hexagonal InGaO3 (#194), (11-20) biaxial strain, ε∥ = -4.5%, ε⊥ = 0 by WC => computed bandgap 2.36 eV [measured: unstrained InGaO3 (β-Ga2O3 type, C2/m): band gap = 3.3 eV (approximate)]
ordered W0.5Mo0.5STe, 2D sheet by PBEsol => computed bandgap 0.16 eV
ZrSi2N4 (#122) by PBE (remark: doubtful) => computed bandgap 2.80 eV
KGdIr2S6 (#123), under 2 GPa pressure by r²SCAN (remark: doubtful: the run may have ended in a false, metastable or unconverged electronic or spin state) => computed bandgap 0.00 eV